Task: estimate the Boltzmann equation in the hybrid HSE06 result for MoSiN4 [R3m] (temperature: 300, grain: 20).
Answer: HSE06-BTE ⟨κl⟩ at 300 K 135.36 W/m·K, LTC in the most thermally resistive direction at 300 K from the phonon Boltzmann equation at the HSE06 level 110.37 W/m·K, lattice thermal conductivity anisotropy ratio κ_max/κ_min at 300 K (BTE, HSE06) 1.34, mean relative phonon linewidth at 300 K (BTE, HSE06) 0.21 %, ratio of coherences' conductivity κC to total lattice thermal conductivity at 300 K (Boltzmann equation, HSE06) 0.07 % and κl,avg (HSE06, T = 300 K, grain size 20 nm) 21.9 W/m·K

Q: What does r2SCAN+rVV10 give for RbTlCdS3 [Cc]?
A: The volume is 28.6 A^3/atom.

Q: What does r2SCAN meta-GGA give for Ba3Sb2O8 [R-3m]?
A: The formation enthalpy is -2.33 eV atom⁻¹.

Task: estimate the r2SCAN meta-GGA result for Al2(CN2)3 [R-3c].
Answer: largest eigenvalue of κ_lat (r2SCAN, phonon BTE, T = 300 K) 18.84 W/m·K and ratio of lattice thermal conductivity to coefficient of linear thermal expansion at 300 K (r2SCAN) 2.68 MW/m

Q: What does TASK give for Na2Cu2TiSe4 [P42/mcm]?
A: The calculated Eg^dir − Eg (TASK) is 0.00 eV.

Task: estimate the r2SCAN+rVV10 result for Cs2CdGeSe4 [C2/c].
Answer: density ρ 4.72 g/cm3, formation energy ΔEcp relative to the most competing phases -5 meV atom⁻¹ and crystal binding energy relative to isolated atoms 3.21 eV atom⁻¹

Task: estimate the r2SCAN meta-GGA result for LiSr3CeMgCd4As7 [R3m].
Answer: formation enthalpy -0.97 eV atom⁻¹

Task: estimate the HSE06 hybrid DFT result for CsMn4O8 [Cm].
Answer: calculated electronic band gap 2.08 eV

Q: What does HSE06 hybrid DFT give for Ba2SiSb4 [Cm]?
A: The calculated electronic band gap is 0.00 eV.

Task: estimate the r2SCAN meta-GGA result for NaDyF4 [Pnma].
Answer: shear modulus of elasticity 42 GPa and E 107 GPa

Task: estimate the r2SCAN meta-GGA result for Y3BiOF10 [Pm].
Answer: formation enthalpy -3.86 eV atom⁻¹

Task: estimate the r2SCAN meta-GGA result for trinickel disulfide [R32] (spin polarisation off).
Answer: formation enthalpy -0.43 eV atom⁻¹
As measured, Ni3S2 (trigonal, R32) has a formation enthalpy of -203 kJ/mol (298 K).